Calculated properties

CsH in Cmcm | r²SCAN+rVV10 (remark: elastically unstable) | single-crystal elastic constant C11: 31.6 GPa | single-crystal elastic constant C12: -2.8 GPa | single-crystal elastic constant C13: 5.1 GPa | single-crystal elastic constant C22: 26.7 GPa | single-crystal elastic constant C23: 9.9 GPa | single-crystal elastic constant C33: 26.3 GPa
La3Au2Ge4 in C2/m | DFT-r2SCAN | single-crystal elastic constant C44: 46.1 GPa | single-crystal elastic constant C55: 46.9 GPa | single-crystal elastic constant C66: 48.6 GPa | single-crystal elastic constant C15: -13.1 GPa | single-crystal elastic constant C25: -7.7 GPa | single-crystal elastic constant C35: -16.5 GPa